Computed values

According to WC, Cr1 Cu1 S2(11-20) [R3m] (6.9 Å thick) has a WF of 4.84 eV.

At the PET-OMAD-S (machine-learned potential) level, S_P (site 1 of 2) in P2 Zn3 [Ia-3] (substitution level 1/16) shows an energy of substitution of -0.78 eV.